DFT results

| crystal | symmetry | theory | mean distance from the Ta site to its 8 nearest neighbours [Å] |
|---|---|---|---|
| ordered Nb0.3Ta0.7 | C2/m | DFT (r2SCAN) | 2.864 |
| TaAsP | P2/c | DFT (r2SCAN) | 2.652 |
| Mo6TaNb2 | C2/m | DFT (PBEsol) | 2.763 |